Calculated properties

tetragonal BaRu₂SnO₆ [No. 123] by PBEsol (remark: doubtful) -> enthalpy of formation -1.42 eV atom⁻¹
Y3NiLiCuAl3 [P-62c] by r2SCAN -> electronic density of states near the Fermi level (within about 0.4 eV) 0.719 states/eV per atom